DFT results

Crystal & Space group & System & Theory & Remark & Result \\
\hline
FeHgCl2 & C2/m & - & r2SCAN+U+rVV10 & - & ΔE_f -0.85 eV atom⁻¹ \\
Nd4S3Br6 & C2/c & - & r2SCAN+rVV10 & - & closest Nd–S contact distance 2.78 Å; closest Nd–Br contact distance 2.97 Å \\
SrCaNi & P21/m & - & r2SCAN+rVV10 & - & magnitude of the Ca quadrupole coupling constant 2.34 MHz; Ca NQR frequency ν_NQR (highest line) 0.459 MHz; principal component of the electric field gradient at the nickel site -1.22 ×10²¹ V/m²; η_Q(Ni) 0.96; magnitude of the Ni quadrupole coupling constant 4.77 MHz; Ni NQR frequency ν_NQR (highest line) 2.73 MHz \\
HfPd8Ga2 & C2/m & - & DFT-r2SCAN & - & imaginary dielectric function ε_2 (interband only) at 3 eV 14; imaginary dielectric function ε_2 (interband only) at 5 eV 7.4 \\
WSc2BiO8 & Cmmm & - & DFT-r2SCAN & - & absorption cross section per particle volume (C_abs/V) for a small sphere immersed in water, 400 to 700 nm 6.6 μm²/μm³; absorption cross section per particle volume (C_abs/V) for a small sphere immersed in water, 700 to 1350 nm 13 μm²/μm³ \\
CeCo4B4-type Rh4LuB4 & - & - & DFT-r2SCAN & - & intensity reflection coefficient at 450 nm 53 %; intensity reflection coefficient at 550 nm 51 %; intensity reflection coefficient at 633 nm 55 %; intensity reflection coefficient at 650 nm 56 % \\
IrLi2O4 & C2/m & - & DFT-r2SCAN & - & magnetization M 0.00 Bohr magnetons per atom \\
ScAgTe2 & P-421m & - & r2SCAN+rVV10 & - & elastic stiffness C11 77.0 GPa; elastic stiffness C12 38.4 GPa; elastic stiffness C13 46.7 GPa; elastic stiffness C33 72.9 GPa; elastic stiffness C44 31.9 GPa; elastic stiffness C66 37.4 GPa \\
NiZr6C4 & Cmcm & - & DFT-r2SCAN & - & ρλ figure of merit along the worst transport axis 59.8 ×10⁻¹⁶ Ω m² \\
Sn3In2Sr3 & Cmcm & - & DFT-r2SCAN & - & plasma frequency ω_p 1.84 eV; Fermi velocity v_F (rms) 3.78 ×10⁵ m/s; interconnect figure of merit ρλ 59.9 ×10⁻¹⁶ Ω m²; lowest Drude plasma frequency 1.68 eV; largest principal plasma frequency 1.92 eV; electrical resistivity times electron mean free path (ρ·λ) for transport along the best axis 54.9 ×10⁻¹⁶ Ω m² \\
D022 Al3Hf & I4/mmm & - & DFT-r2SCAN & - & volume per atom 17.0 Å³/atom \\
Sr2GeSbTe5 & Cmc21 & - & r2SCAN+rVV10 & - & principal component of the electric field gradient at the germanium site -4.14 ×10²¹ V/m²; η_Q(Ge) 0.40; magnitude of the Ge quadrupole coupling constant 19.6 MHz; Ge NQR frequency ν_NQR (highest line) 3.23 MHz; principal component of the electric field gradient at the antimony site -7.25 ×10²¹ V/m²; η_Q(Sb) 0.32 \\
PdAg3Br7 & Cm & - & r2SCAN+rVV10 & - & E above hull 56 meV/atom; cohesive energy 2.54 eV atom⁻¹; ρ_calc 5.39 g cm⁻³ \\
Ba11P10 & I4/mmm & - & r2SCAN+rVV10 & - & NN P–P separation 2.27 Å; closest Ba–P contact distance 3.05 Å \\
Ru3Co3Y2B4 & P2/m & - & DFT-r2SCAN & - & volume per atom 12.0 Å³/atom \\
AlCuNiHf & F-43m & - & DFT-r2SCAN & - & bulk modulus B_0 162 GPa \\
SnPd2CaSb & P4/nmm & - & DFT-r2SCAN & - & Fermi-level DOS projected onto Ca 3d orbitals (per eV per Ca atom) 0.36; Fermi-level DOS projected onto Pd 4d orbitals (per eV per Pd atom) 0.32; Fermi-level DOS projected onto Sn 5s orbitals (per eV per Sn atom) 0.087; Fermi-level DOS projected onto Sn 5p orbitals (per eV per Sn atom) 0.37; Fermi-level DOS projected onto Sb 5s orbitals (per eV per Sb atom) 0.041; Fermi-level DOS projected onto Sb 5p orbitals (per eV per Sb atom) 0.68 \\
AgAcF4 & P4/mmm & - & DFT-r2SCAN & - & Bader partial charge averaged over Ag sites 0.81 e; Bader partial charge averaged over Ac sites 2.48 e; Bader partial charge averaged over F sites -0.82 e \\
SnTiMn2O6 & R3 & 119Sn Mössbauer spectrum & DFT-r2SCAN & - & isomer shift (IS) at the Sn site relative to CaSnO3 or SnO2 0.15 mm/s; Sn Mössbauer ΔE_Q -0.22 mm/s; principal component of the electric field gradient at the tin site 2.60 ×10²¹ V/m²; η_Q(Sn) 0.00 \\
Ag4Sn2Te5 & R-3m & - & r2SCAN+rVV10 & - & imaginary dielectric function ε_2 (interband only) at 0.5 eV 36; imaginary dielectric function ε_2 (interband only) at 0.75 eV 22; imaginary dielectric function ε_2 (interband only) at 1 eV 13; imaginary dielectric function ε_2 (interband only) at 1.25 eV 10; imaginary dielectric function ε_2 (interband only) at 1.5 eV 9.5; imaginary dielectric function ε_2 (interband only) at 2 eV 19 \\
Zn2K2TeO6 & C2/m & - & DFT-r2SCAN & - & volume per atom 13.9 Å³/atom \\
Fe2PuAsN & Cmcm & - & DFT-r2SCAN & - & computed energy gap including spin-orbit interaction 0.00 eV \\
Sn2InLa5 & I4/mcm & - & DFT-r2SCAN & - & DOS at E_F with SOC 0.65 per eV per atom \\
YMgZn3 & Cmcm & - & DFT-r2SCAN & - & imaginary dielectric function ε_2 (interband only) at 0.5 eV 116; imaginary dielectric function ε_2 (interband only) at 0.75 eV 67; imaginary dielectric function ε_2 (interband only) at 1 eV 40; imaginary dielectric function ε_2 (interband only) at 1.25 eV 29; imaginary dielectric function ε_2 (interband only) at 1.5 eV 24; imaginary dielectric function ε_2 (interband only) at 2 eV 16 \\
Ru5CrTa2B2 & P4/mbm & - & DFT-r2SCAN & metallic, and in good metals electrons carry most of the heat & K/G 1.80; longitudinal speed of sound 6.35 km/s; transverse wave speed c_T 3.59 km/s; mean sound velocity v_m 3.99 km/s; Debye temperature 509 K; theoretical minimum κ_L 1.4 W m⁻¹ K⁻¹ \\
LaMgPd2Ge2 & P-3m1 & - & DFT-r2SCAN & - & imaginary dielectric function ε_2 (interband only) at 0.5 eV 54; imaginary dielectric function ε_2 (interband only) at 0.75 eV 33; imaginary dielectric function ε_2 (interband only) at 1 eV 17; imaginary dielectric function ε_2 (interband only) at 1.25 eV 15; imaginary dielectric function ε_2 (interband only) at 1.5 eV 14; imaginary dielectric function ε_2 (interband only) at 2 eV 6.6 \\
Al2GaMg6 & C2/c & - & DFT-r2SCAN & - & imaginary dielectric function ε_2 (interband only) at 3 eV 6.0; imaginary dielectric function ε_2 (interband only) at 5 eV 1.2 \\
BaWF5 & C2/c & - & r2SCAN+U & - & K/G 3.87; longitudinal speed of sound 3.77 km/s; transverse wave speed c_T 1.65 km/s; mean sound velocity v_m 1.87 km/s; Debye temperature 206 K; theoretical minimum κ_L 0.54 W m⁻¹ K⁻¹ \\
RbMnC2O6 & P-1 & - & r2SCAN+U & - & E above hull 0.0 meV/atom; ρ_calc 3.29 g cm⁻³ \\
WNb4Ta2 & P-1 & - & DFT-r2SCAN & - & Fermi-level DOS projected onto Ta 5d orbitals (per eV per Ta atom) 1.07; Fermi-level DOS projected onto Nb 4d orbitals (per eV per Nb atom) 1.00; Fermi-level DOS projected onto W 5d orbitals (per eV per W atom) 0.66 \\
GaBi3Sb2O11 & Pc & - & r2SCAN shifted to the HSE06 gap+SOC & - & n(589 nm) nearly ⊥ ab 2.31; n(589 nm) at 10° from the a axis 2.33; b-axis refractive index at 589 nm 2.33 \\
Ba2FeO3F & P4/nmm & - & r2SCAN+U & - & principal component of the electric field gradient at the iron site 3.33 ×10²¹ V/m²; η_Q(Fe) 0.00; principal component of the electric field gradient at the fluorine site -0.51 ×10²¹ V/m²; η_Q(F) 0.00 \\